We ran rev-vdW-DF2 on Al(NMe2)3 adsorbed on bare NiAl(110) (not dissociated, surface concentration 1.08E14 cm-2) and found that its min. d(Al–Ni), adsorbate Al to surface Ni is 2.38 Å.